interstitial H at the (101) twin boundary in monoclinic HfO2 (charge +1, one solute atom per 0.82 nm²) was studied in HSE06 hybrid DFT (remark: not checked against measurements; no finite-size charge correction), where its ΔE_seg for the preferred segregation site, vs an interstitial site in bulk HfO2 (<0 = bound) equals -0.17 eV.